Formula & Symmetry & System & Theory & Remark & Ballistic conductance at E − E$_{F}$ = -0.2 eV [G₀] & Ballistic conductance at E − E$_{F}$ = -0.1 eV [G₀] & Ballistic conductance at E − E$_{F}$ = +0.1 eV [G₀] & Ballistic conductance at E − E$_{F}$ = +0.2 eV [G₀] \\
\hline
Os$_{2}$Al$_{3}$ & I4/mmm, #139 & unsupported nanowire of diameter 0.44 nm with its axis along [110], made, 5 atoms/cell, cell formula Al$_{3}$Os$_{2}$, 300 K, I ∥ wire axis & RPBE on rescaled r²SCAN geometries & not checked against measurements; partly reconstructed from the ideal cut & 1.94 & 1.87 & 2.32 & 2.41 \\